First-principles data

Pd2Te3 (palladium telluride) in R-3m
functional: HSE06
remark: doubtful: it includes the strain energy of another functional's geometry
formation energy: -0.37 eV/atom

intermetallic Ni5Sn2 in P4/mmm
functional: optB86b-vdW
formation energy: -0.12 eV/atom

Na2MnF4 in Fmmm
functional: LDA
remark: doubtful: it includes the strain energy of another functional's geometry
formation energy: -2.51 eV/atom

Mg8SeTe7 in R3m
functional: r2SCAN
formation energy: -1.10 eV/atom

NaCd2InS4 (sodium cadmium indium sulfide) in I-42m
functional: HSE06
formation energy: -0.85 eV/atom

Au8Ba2Bi3Sb (gold barium bismuth antimonide) in Pm
functional: PET-MAD-S 1.6 (machine-learned potential)
remark: doubtful: it relaxed to a cell whose proportions differ from the given one's by over 8%
formation energy: -0.32 eV/atom

Nb2Ru5Ir in Pmmm
functional: PET-OMat-S (machine-learned potential)
formation energy: -0.20 eV/atom

Cd4Be3S6Se in R3m
functional: PET-OMat-S+D3(BJ) (machine-learned potential)
formation energy: -0.69 eV/atom

NiIn4Ag in P4/mmm
functional: r2SCAN
formation energy: 0.01 eV/atom

K2LiScBr6 (potassium lithium scandium bromide) in I4/m
functional: PET-OMat-S (machine-learned potential)
formation energy: -1.84 eV/atom

ordered Mg2PdGa0.5Al0.5 in P-62m
functional: MS-B86bl
remark: doubtful: it includes the strain energy of another functional's geometry
formation energy: -0.53 eV/atom

intermetallic Sr2AgAuBi2 in P-4m2
functional: PET-OMat-S (machine-learned potential)
formation energy: -0.61 eV/atom